| formula | space group | system | theory | remark | number of unpaired electrons in the -1 charge state | number of unpaired electrons in the -2 charge state |
|---|---|---|---|---|---|---|
| Mg2B24C | No. 118 | V_Mg, site 2c at 0 0.5 0.25 | r2SCAN with HSE06 band edges | further charges may be stable | 1 | 0.00 |